Crystal; Symmetry; System; Method; Remark; Q (V_Mo mechanism, equilibrium, Mo-rich, from the most stable site) [eV]; Activation energy for Mo-vacancy-mediated diffusion at equilibrium under C-rich conditions, referenced to the most stable site [eV]
CMo; P-6m2, no. 187; dissolved Zn, chemical potentials bounded by the elemental phases or spontaneous vacancy formation, competing compounds not considered; optB86b-vdW on r2SCAN geometries; "the same calculation in r2SCAN missed its lab check; this route is in doubt"; 8.41; 7.96